First-principles data

PbSnCl4 in R-3m, -3.6% biaxial strain in the (11-20) plane, other dimensions held / MACE-MPA-0 (machine-learned potential) / energy relative to the unstrained cell: 22.84 meV/atom / mean in-plane stress, positive in tension: -3.958 GPa
HfSnO4 in Cmmm, -2.25% biaxial strain in the (001) plane, other dimensions held / PET-OMat-S (machine-learned potential) / energy relative to the unstrained cell: 17.26 meV/atom / mean in-plane stress, positive in tension: -10.24 GPa